Simulation summary

Q: What does PBEsol give for Zr2AlSi2 (C2/c)?
A: The volume is 16.7 Å³ per atom.